DFT results

Compound; Space group; System; Functional; Remark; Result
bixbyite In2O3; Ia-3; N on O's site next to Ti on In's site, charge +1, spin 1/2, on the In site with 6 O at a mean 2.19 Å, about C1 symmetry; r2SCAN on HSE06 geometries; this charge is never the stable one; "integrated spin density summed over all In sites 0.00 electrons; integrated spin density summed over all N sites 0.79 electrons; integrated spin density summed over all O sites 0.24 electrons; integrated spin density summed over all Ti sites -0.03 electrons"
zinc-blende InP; F-43m, No. 216; S_P-V_P associate, spin-1/2 center with charge +1 and roughly C1 symmetry; hybrid DFT (HSE06); this charge is never the stable one; "integrated spin density summed over all In sites 0.67 electrons; integrated spin density summed over all P sites 0.31 electrons; integrated spin density summed over all S sites 0.02 electrons"